Simulation summary

* Rh₃Te₄(001) surface (C2/m), 17.8 Å thick film: AM05 mean density of states in a window of roughly ±0.2 eV centred on EF 0.654 states/eV per atom